Calculated properties

optB86b-vdW on r²SCAN geometries predicts that Rh in solid solution in Nb2N in P-31m, no. 162 (Δμi ≤ 0 and vacancy E_f ≥ 0 as the only bounds on the rich limits, no limits from other compounds) (remark: not checked against measurements; a lower, disordered structure isn't counted; this route is in doubt) has an equilibrium activation energy of diffusion as an interstitial, from its most stable site (Nb-rich) of 3.66 eV and an equilibrium activation energy of diffusion as an interstitial, from its most stable site (N-rich) of 5.24 eV. r²SCAN+rVV10 predicts that the reaction Si-C + HCl → Si-Cl + H-C of one molecule with one Si-C bond in amorphous SiOCN with 11% H (modelled as Si40O40N18C10H14) (at one 2.02 Å bond picked as typical, with the attacked Si bonded to 2 O and 2 C, and the leaving C to 4 Si at angles of 100°, 110° and 122° to the bond) (remark: this method missed its lab check on reaction energies; the glass is a bond-switching model; other bonds change too) has a free energy of reaction (each gas at 1 bar, 25 °C) of -0.37 eV, a free energy of reaction (each gas at 1 bar, 400 °C) of 0.24 eV and a free energy of reaction (each gas at 1 bar, 900 °C) of 1.01 eV. harmonic transition-state theory on rev-vdW-DF2 predicts that the reaction Rh(acac)(CO)2* → Rh(CH3C(O)CHC(CH2)O)(CO)2* + H* on Rh(211) precovered with 5.6 CH3 per nm² (1.78 nm² cell, acac: acetylacetonate) (remark: this method missed its lab check on clean surfaces' barriers; may be too fast, as any rise to the separated fragments isn't counted) has a log10 of the forward rate constant in s⁻¹ (200 °C) of 8.0, a log10 of the forward rate constant in s⁻¹ (300 °C) of 8.7, a log10 of the forward rate constant in s⁻¹ (400 °C) of 9.3 and a log10 of the reaction probability per collision from the gas (300 °C, if the layer doesn't block it) of 0.0. ωB97X-D3(BJ) predicts that the pre-reactive complex for gas-phase ligand exchange between SiH3F and BH3 to form SiH4 and BH2F (spin multiplicity 1) has a Si-F distance (bond that the reaction breaks) of 1.61 Å, a Si-F Mayer bond order (bond that the reaction breaks) of 1.08, a B-H distance (bond that the reaction breaks) of 1.28 Å, a B-H Mayer bond order (bond that the reaction breaks) of 0.48, a Si-H distance (bond that the reaction forms) of 1.65 Å and a Si-H Mayer bond order (bond that the reaction forms) of 0.47. G0W0@ωB97X-D3(BJ)//ωB97X-D3(BJ) gives gaseous ReO(OMe) (name: methoxooxorhenium) (remark: not checked against measurements) a binding energy of occupied level 7 (counted from the highest, with levels of like energy grouped) of 13.4 eV, a binding energy of occupied level 8 (counted from the highest, with levels of like energy grouped) of 13.7 eV, a binding energy of occupied level 9 (counted from the highest, with levels of like energy grouped) of 16.6 eV, a binding energy of occupied level 10 (counted from the highest, with levels of like energy grouped) of 17.3 eV, a binding energy of occupied level 11 (counted from the highest, with levels of like energy grouped) of 23.2 eV and a binding energy of occupied level 12 (counted from the highest, with levels of like energy grouped) of 28.5 eV. r²SCAN on HSE06 geometries predicts that a missing O atom complexed with an Y-on-Zr substitution in HfZrO4 in Pc, no. 7 (polar orthorhombic phase, Hf and Zr in alternate (001) planes, charge 0, spin 1/2, on the O site with 1 Hf and 2 Zr at a mean 2.11 Å, about C1 symmetry, nucleus: O with 2 Zr at 2.10 to 2.36 Å and 2 Hf at 2.17 to 2.20 Å, 2.2 Å from the atom with the most spin) has a net spin on the atom (in its Voronoi cell) of 0.072 electrons. r²SCAN on r²SCAN+rVV10 geometries gives a C atom (in C2H6Ga; bonded to 3 H and Ga; one of 2 alike) of the adsorbed product of the step Ge-H* + GaMe3 → Ge-GaMe2* + CH4 on Ge(100)-(2×1) with two H atoms per dimer, one at each end (surface concentration Γ = 0.78 nm⁻²) (remark: the product may have lower forms) a Bader charge of C (ground state) of -0.37 e, a Bader charge of C (with the core hole, counting its charge) of -1.21 e and an adsorbate's gain of Bader electrons with the core hole (which overstates the charge transfer) of 0.33. DFT-r2SCAN gives an O atom (bonded to 3 In and 1 Zn; 3.67 Å from the defect) at an O vacancy with one H 4.2 Å away (charge -1; as H on metal; the missing O was bonded to 1 In and 2 Ga; the metals nearest to the vacant site are Zn at 1.7 Å, In at 1.8 Å, In at 2.3 Å, In at 2.4 Å and Ga at 3.5 Å) in amorphous InGaZnO_x (In/Ga/Zn molar ratio 4/1/1) (remark: such values missed their lab check; a learned potential made the glass; metals trap two of the electrons, and in HSE06 such forms are almost never as stable as charge +1) a quadrupole coupling C_Q of ¹⁷O of 2.12 MHz and a field-gradient asymmetry η of 0.36. DFT-r2SCAN gives an Au-on-Zr substitution in monoclinic ZrO2 (total magnetic moment 1 μB for q = +2 and 0 μB for q = +1, metastable configuration at q = +1) (remark: one charge would lose its carrier to a band; such values missed their lab check) an effective phonon energy (charge +2, along the +2/+1 configuration coordinate) of 28 meV, a relaxation energy (charge +1, from the geometry of charge +2) of 0.90 eV, a Huang Rhys factor (charge +1, from the geometry of charge +2) of 20, an effective phonon energy (charge +1, along the +2/+1 configuration coordinate) of 37 meV and an emission width at 0 K (electron capture at charge +2) of 0.54 eV. r²SCAN ΔSCF on r²SCAN+rVV10 geometries predicts that a Ge atom (bonded to 4 Cl) of intact adsorbed GeCl4 on Ru(0001) with a quarter monolayer of atomic oxygen adsorbed at hcp hollows in a (2×2) arrangement (surface concentration Γ = 0.99 nm⁻²) (remark: not checked against measurements; a 3p hole stands in for the 3d one; at best metastable, as a reacted form is lower) has a core-level Ge 3d5/2 binding-energy shift (relative to Ge bonded to 4 Cl in gaseous GeCl4, after adding the adsorbate-free surface's work function) of -2.80 eV, an initial-state part of the Ge 3d5/2 shift (relative to Ge bonded to 4 Cl in gaseous GeCl4, after adding the adsorbate-free surface's work function) of 0.47 eV and a final-state (screening) part of the Ge 3d5/2 shift (relative to Ge bonded to 4 Cl in gaseous GeCl4, after adding the adsorbate-free surface's work function) of -3.27 eV. RPBE//r²SCAN+rVV10 gives the etch reaction LaCl3(s) + 2 HI(g) → LaClI2(g) + 2 HCl(g) of solid LaCl3 in P63/m (remark: only r2SCAN+rVV10 has a lab check's verdict) an overall reaction energy per atom removed of 1.59 eV. RPBE on rescaled rev-vdW-DF2 geometries gives interstitial H in the subsurface of Si-terminated ZrSi2(021) (a, b, c with c < a < b, 1.6 atoms of H per nm², most favourable site 2.58–5.16 Å beneath the surface) (remark: the same calculation in rev-vdW-DF2 missed its lab check on pure metals) an absorption energy (H taken from gaseous ½ H2, negative if exothermic) of 0.80 eV and an energy relative to H on the surface of 1.16 eV. DFT-PBEsol gives the band of the antisymmetric C-H stretch of CH3 bonded to Si (6 modes per cell) at the reacting site after the step N-H* + SiMe3(NMe2) → N-SiMe3* + HNMe2 on (NH2 + H)/GaN(10-10) at full coverage (one NH2 atop each surface Ga, one H atop each surface N) (cell area 1.0 nm²) (remark: another conformer than in r2SCAN+rVV10; the product may have lower forms) a harmonic wavenumber (intensity-weighted mean) of 3021 cm-1. DD-PBE0 on HSE06 geometries gives a Mg-on-Si substitution in 3C-SiC in F-43m, no. 216 (3C host, spin-1/2 center in the -1 charge state, symmetry close to C_3v) a net spin on all the C atoms of 0.91 electrons, a net spin on all the Mg atoms of 0.05 electrons and a net spin on all the Si atoms of 0.04 electrons. ωB97M-V/SMD//B3LYP-D4 predicts that the second transition state in the aqueous cleavage of the In-As bond of In(OH)2(H2O)-AsH2 (a cluster model of InAs) by water (6 further explicit waters, in pure water, hydrolysis; at this point: In-As breaks) has a In-As Wiberg bond order (bond to the leaving group) of 0.18, an intrinsic atomic orbital charge on the central In of 1.52 e and an intrinsic atomic orbital charge on the leaving As of 0.17 e. harmonic transition-state theory on optB88-vdW//rev-vdW-DF2 predicts that *CH3CH2OH → *CH3CHOH + *H on Mo(110) predosed with oxygen to 10.7 atoms nm⁻² (surface cell area 1.12 nm²) (remark: the same calculation in rev-vdW-DF2 missed its lab check on clean surfaces' barriers; the layer has a lower arrangement that the search missed) has a log10 of the forward rate constant in s⁻¹ (200 °C) of -0.3, a log10 of the forward rate constant in s⁻¹ (300 °C) of 1.8 and a log10 of the forward rate constant in s⁻¹ (400 °C) of 3.3.